C2TiV2 (space group Immm), ion: C, by: vacancy, directions: 1 by r2SCAN (on a learned potential's structures, which DFT didn't relax again where its forces were small, with any size correction from that potential's own relaxations) → C vacancy migration barrier along the lowest-energy path 3.33 eV